Compound	Space group	System	Method	Remark	Surface energy σ [J/m2]
hexagonal sodium bismuthide (0001) surface	P6₃/mmc	d_slab = 8.4 Å	r2SCAN+rVV10+SOC	doubtful: it includes the strain energy of another functional's geometry	0.43
NiAs-type chromium monotelluride (10-10) surface	-	d_slab = 3.5 Å	PBE	doubtful: it includes the strain energy of another functional's geometry	0.35
ordered Sc₀.₅In₀.₅N (110) surface	P4/mmm	d_slab = 9.2 Å	LDA	doubtful: it includes the strain energy of another functional's geometry	1.31
ordered GeS₀.₂Te₀.₈ (010) surface	Cm	d_slab = 6.1 Å	PET-OMat-S (machine-learned potential)	-	0.34